- Mg_In with added H near the a-HfO₂/a-In₂O₃ interface, 3.0 Å from interface 1 on the amorphous In₂O₃ side: HISS (remark: one site in one model; a metastable level in HSE06; the same calculation in HSE06 missed its lab check) Fermi level above the amorphous In₂O₃ VBM at which charge states +1 and 0 have equal formation energy 1.46 eV